## amorphous InGaZnO_x (In/Ga/Zn molar ratio 4/1/1), In atom (neighbours O at 2.09, 2.11, 2.16 and 2.25 Å; H at 1.77 Å; nearest metal In at 3.21 Å; 1.77 Å from the defect) at interstitial H (charge -1; as H on metal; nearest metals In at 1.8 Å, Zn at 2.0 Å, In at 2.6 Å, Ga at 3.0 Å and Ga at 3.2 Å)
r²SCAN results
remark: not checked against measurements; a learned potential made the glass; usually not the lowest form at this charge; without the cell's charged background, about 0.2 eV higher per unit of positive charge; with the core hole its sign may differ
initial-state In 1s core-level binding energy shift relative to the In average in the defect-free film: 0.39 eV
initial-state In 1s core-level binding energy shift relative to the same atom in the defect-free structure: 0.38 eV

## a-InZnO (In:Zn = 5:1), In atom (bonded to 5 O; to 6 O without the defect; 3.34 Å from the defect) at interstitial H (charge -1; as a hydroxyl; nearest metals In at 2.7 Å, In at 2.7 Å, In at 2.9 Å, In at 3.3 Å and In at 3.3 Å)
r²SCAN results
remark: not checked against measurements; a learned potential made the glass; metals trap two of the electrons, and in HSE06 such forms are almost never as stable as charge +1; includes a lasting rearrangement of the glass; without the cell's charged background, about 0.2 eV higher per unit of positive charge; with the core hole its sign may differ
initial-state In 1s core-level binding energy shift relative to the In average in the defect-free film: -0.51 eV
initial-state In 1s core-level binding energy shift relative to the same atom in the defect-free structure: -0.11 eV

## wet-etch step in which aqueous NH$_2$O⁻ breaks the Si-H bond of SiGe (modeled as the cluster SiH(GeH$_3$)$_2$-H), 3 further explicit waters, etchant at 1 mol/L, associative path
ωB97M-V/SMD//B3LYP-D4 results
remark: this method missed its lab check; the change with temperature is unreliable
Gibbs free energy barrier at 80 °C (largest rise from the reactants or any preceding minimum): 85.0 kJ/mol
common logarithm of the transition-state theory (TST) rate per bond per second in 1 molar etchant at 80 °C: 0.3

## OH-terminated α-cristobalite SiO$_2$(101) with 4.9 OH nm⁻² as single silanols, reaction OH* + NH3 → NH2* + H2O (surface group's replacement), 1.63 nm² cell
transition-state theory on HSE06-D3(BJ)//r²SCAN+rVV10 results
remark: not checked against measurements; a higher saddle may lie on the way
log10 surface reaction rate constant (s⁻¹, from the adsorbed state, 300 °C): -4.1
log10 surface reaction rate constant (s⁻¹, from the adsorbed state, 400 °C): -1.8